DFT results

Mg4SbAsN (Cmcm) by HSE06 => calculated band gap 0.00 eV
PdHf2Si2(100) surface (Immm, no. 71), thickness t = 7.6 Å by r2SCAN+SOC (remark: doubtful: it includes the strain energy of another functional's geometry) => specific surface energy 2.32 J m⁻²
In2BaTe4(100) surface (I422, no. 97), thickness t = 12.7 Å by PBEsol => CBM depth below vacuum 4.20 eV
ordered In0.125Al0.875As (Pmm2, no. 25), neutral v_As defect (site 5 of 6), supercell size: 32 atoms by HSE06 (remark: doubtful) => calculated largest spacing between adjacent energy levels near the Fermi level 0.614 eV, total spin moment m_s of the cell 1 μB